First-principles data

When As on N's site next to a vacancy of N in wurtzite GaN [P63mc] (net spin 1 μB at charge 0 and 0 μB at charge -1) is calculated with HISS (remark: such values missed their lab check), the spectral width of the emission at T = 0 K (h⁺ capture, initial q = -1) is 0.40 eV. When Au on Ga's site in β-Ga2O3 [C2/m] (on the Ga site with 6 O neighbours at a mean 2.00 Å, net spin 0 μB at charge 0 and 1 μB at charge -1) is calculated with HSE (remark: the host also self-traps holes; such values missed their lab check), the spectral width of the emission at T = 0 K (h⁺ capture, initial q = -1) is 0.55 eV.